{"formula": "thermal atomic layer deposition of iridium on Ir(111) from Ir(hfac)(CO)₂ followed by CH₃CH₂I and then H₂", "case": "doses: 10 Pa for 2 s then 100 Pa for 10 s then 100 Pa for 10 s, with 5 s purges, hfac: hexafluoroacetylacetonate", "xc": "a mean-field microkinetic model on r²SCAN+rVV10//rev-vdW-DF2 (worse than guessing on published processes)", "remark": "this model missed its lab check; the model has no sink for the precursor's carbon, so any that stays limits growth; self-limited growth", "net number of Ir atoms deposited per unit area per cycle at 200 °C [atoms/nm²]": 1.4, "net number of Ir atoms deposited per unit area per cycle at 300 °C [atoms/nm²]": 3.0, "net number of Ir atoms deposited per unit area per cycle at 400 °C [atoms/nm²]": 3.3}